Calculated properties

Compound	Space group	System	Method	Average relative linewidth ⟨Γ/ω⟩ at room temperature from the r2SCAN phonon Boltzmann equation [%]	Wave-like tunneling fraction of the lattice thermal conductivity at room temperature from the Boltzmann transport equation with r2SCAN [%]
CuIn2AsTe2	No. 119	temperature: 300	Boltzmann equation in r2SCAN	1.25	0.78